Calculated properties

* anatase TiO2, F_O-N_O pair, Cs-symmetric defect, net charge 0: PBEsol at r²SCAN's lattice average N–Ti bond length over 3 bonds to the defect N 1.903 Å, average F–Ti bond length over 2 bonds to the defect F 2.062 Å